Task: estimate the r2SCAN result for iron on the gallium sublattice at a threading edge dislocation with b = 1/3⟨11-20⟩ in gallium mononitride [P6_3mc] (Burgers vector 1/3⟨11-20⟩, line along [0001], glide plane (1-100), core structure: 5/7 ring, one defect per 10.4 Å of line).
Answer: shortest bond length of Fe at the dislocation core in the +1 charge state 1.87 angstrom, q_Löwdin(Fe) at the dislocation core, defect charge q = +1 1.28 e, Hirshfeld-projected atomic moment of iron at the dislocation core for defect charge +1 3.36 μ_B, core-centre distance of the minimum-energy site, charge +1 1.3 angstrom and excess Voronoi volume of its most stable site in the clean dislocation core, for charge state +1 12.8 %